DFT-HSE06 predicts that Ga2Ni2Ca (P4/nmm) (remark: doubtful: it includes the strain energy of another functional's geometry) has an E_form of -0.4 eV/atom.
PET-OMAD-S (machine-learned potential) gives Al8Ag (I4/mmm) an E_form of 0.0 eV/atom.
DFT-r2SCAN predicts that PdCa2 (P-62m) has an E_form of -0.5 eV/atom.
DFT-r2SCAN predicts that NaAg2Tl3S6 (C2/m) has an E_form of -0.4 eV/atom.
DFT-r2SCAN predicts that GaNiZr4 (P4/mcc) has an E_form of -0.4 eV/atom.
MS-PBEl gives Pd4HfMg3 (P4/mmm) (remark: doubtful: it includes the strain energy of another functional's geometry) an E_form of -0.7 eV/atom.
r²SCAN+rVV10 predicts that In4GeS3 (Pmmn) has an E_form of -0.5 eV/atom.
SevenNet-l3i5 (machine-learned potential) gives Sc3Pd2 (P4/mmm) an E_form of -0.7 eV/atom.
MACE-MPA-0+D3(BJ) (machine-learned potential) gives SnMg2Ge2O8 (C2/m) an E_form of -2.2 eV/atom.
DFT-HSE06 gives ZrSi2O6 (C2/c) an E_form of -3.1 eV/atom.
DFT-PBEsol predicts that Cu2Ni3Ir (P-3m1) has an E_form of 0.0 eV/atom.
rSCAN predicts that Ag2AlGaSTe3 (P1) (remark: doubtful: it includes the strain energy of another functional's geometry) has an E_form of -0.5 eV/atom.